First-principles data

- V_Ge near the interface of HfO2-capped SiO2 on Si0.75Ge0.25(001) strained to Si, 1.7 Å into the Si0.75Ge0.25 from interface 4, the lower (001) face of Si0.75Ge0.25 against SiO2, at a site bonded to 4 Si, Fermi level at the VBM of Si0.75Ge0.25, against Ge: HISS (remark: one site in one model; the defect moves or rebonds away from this site; not checked against measurements) formation energy (charge +1) 2.24 eV, formation energy (charge -2) 4.43 eV
- ZrHfO4 in Pc, monoclinic, complex of an interstitial H atom and Y substituting for Zr, polar orthorhombic phase, Hf and Zr in alternate (001) planes, charge +1, spin 1/2, about C1 symmetry, nucleus: Hf with 7 O at 2.09 to 2.26 Å, 2.1 Å from the atom with the most spin: r2SCAN on HSE06 geometries (remark: a lower, rearranged state exists; the isotropic part lacks core polarization) isotropic ¹⁷⁷Hf hyperfine coupling a -17.6 MHz, axial ¹⁷⁷Hf hyperfine coupling b (A∥ = a + 2b) -0.47 MHz
- NH2/NH-terminated β-Si3N4(10-10) with 4.5 NH2 nm⁻² and 4.5 NH nm⁻², Al atom (bonded to 3 C, and to N of the surface) of intact adsorbed AlMe3, adsorbed at a surface density of 0.76 × 10¹⁴ per cm²: r2SCAN on r2SCAN+rVV10 geometries Bader charge of Al (ground state) 2.31 e, Bader charge of Al (with the core hole, counting its charge) 2.38 e, adsorbate's gain of Bader electrons with the core hole (which overstates the charge transfer) 0.19
- zinc-blende BP, Sr substituting for B, at the chemical-potential limit giving the lowest formation energy, Δμ(Sr) = -1.94 eV, Δμ(B) = -0.44 eV (elemental references): r2SCAN with HSE06 band edges (remark: not converged with the cell's size; not checked against measurements) formation energy with Fermi level at valence band top (charge +1) 8.67 eV, formation energy with Fermi level at valence band top (charge 0) 9.18 eV, formation energy with Fermi level at valence band top (charge -1) 10.36 eV, formation energy with Fermi level in mid gap 9.18 eV
- Ge(111) covered by 1 ML F (one per top Ge atom), etch step (*Ge)2GeF2 + HCl(g) → (*Ge)GeClF2 + *GeH (HCl breaking the Ge-Ge back bond; once the site has reacted with 1 F2), 1.25 nm² supercell: RPBE//r2SCAN+rVV10 (remark: not checked against measurements; an adsorbed atom starts beneath the surface; other bonds change too) reaction energy (from the separated reactants to the product) 0.46 eV
- the aqueous oxidation of the Si-H bond of SiH(GeH3)2-H (a cluster model of SiGe) by H2O2 with F⁻, 3 further explicit waters, etchant at 1 mol/L, its parts already together, multistep oxidation: B3LYP-D4/C-PCM (remark: this method missed its lab check) Gibbs energy rise at 25 °C (between the two points that set ωB97M-V's barrier) 118.7 kJ/mol
- SiO2 on the polar faces of GaN, N atom (bonded to 4 Ga at 1.89 to 2.01 Å; 2.8 Å from the defect's centre; 1.4 Å into the GaN from the interface at the Ga face (0001) of GaN) at an O vacancy with added F (charge 0; spin moment 1 μB; 1.0 Å into the amorphous SiO2 from the interface at the Ga face (0001) of GaN) in a stack: HSE06 ΔSCF (remark: atoms' shifts narrowly missed their lab check; one small model of the interface; the mean of any spin-split line) core-level N 1s binding-energy shift (relative to the mean line inside the GaN without the defect) -0.23 eV
- reaction Ru(cymene)(chd)(g) + O2(g) → Ru(s) + cyclo[C(C(CH2)(CH3))CHCHC(CH3)CHCH](g) + C6H6(g) + 2 H2O(g), chd: 1,3-cyclohexadiene, cymene: p-cymene: ωB97M-V with measured sublimation enthalpies (remark: this method missed its lab check) reaction enthalpy at 298 K -4.97 eV